First-principles data

Calculations on a neutral Ga vacancy (site 2 of 4) in Ga4N3As in Pm (32-atom cell, from the pure elements) with DFT (PBEsol) yield a formation energy of 2.27 eV.

Calculations on the neutral Co_Si defect (site 1 of 3) in Co6Hf2ZrSi6 in C2/m (30 atoms per supercell, pure elements as reference) with PET-OMat-S (machine-learned potential) yield a formation energy of 1.75 eV.